HSE predicts that Al3SbO7 (R3m) has a mean electron mass of 0.51 electron masses. WC gives SiP2O7 (P63/m) (-2% biaxial strain in the (0001) plane) a mean electron mass of 0.67 electron masses. r²SCAN predicts that ordered Cd0.6Hg0.4S (Imm2) ((001) in-plane biaxial strain of +1.5%, no out-of-plane cell relaxation) has a mean electron mass of 0.08 electron masses. DFT-LDA gives Cd2ZnS2Se (P3m1) (at 6 GPa) a mean electron mass of 0.12 electron masses. r²SCAN predicts that Na3CrBr6 (P-31c) has a mean electron mass of 4.97 electron masses. TASK predicts that HgZn3Se4 (I-42m) has a mean electron mass of 0.14 electron masses. SCAN gives As3N5 (C2/c) a mean electron mass of 0.34 electron masses. rev-vdW-DF2 gives 2H-GaS (under +2.25% shear between [11-20] and [1-100]) (remark: doubtful) a mean electron mass of 0.40 electron masses. r²SCAN gives β-TeO3 (under uniaxial strain of -2.4% in the [0001] direction, other dimensions fixed) a mean electron mass of 0.52 electron masses. r²SCAN predicts that Sr2Cu2Cr2TeS5 (Pm) (remark: doubtful) has a mean electron mass of 0.81 electron masses. GGA-PBEsol predicts that K2OsO2F4 (C2/m) (remark: doubtful) has a mean electron mass of 4.48 electron masses. rev-vdW-DF2 gives InGa5Te3Se3 (Cm) a mean electron mass of 0.14 electron masses.